Computed values

1. rhombohedral Sc₄InGaAl₂O₁₂ (R3, #146): DFT-HSE06 (remark: doubtful: it includes the strain energy of another functional's geometry) E_mix (ref. Sc₂InAlO₆ and Sc₂GaAlO₆, both R3) -8.110 meV atom⁻¹